[PET-MAD-S 1.6 (machine-learned potential)] TiB (Cmcm), (100) surface, 4.9 Å film: surface energy = 3.8 J/m2
[rev-vdW-DF2] stannite-type SnCdCu2Se4, silicon atom occupying a selenium lattice site, substituted fraction x = 1/16 (remark: doubtful: it includes the strain energy of another functional's geometry): substitutional energy = 2.1 eV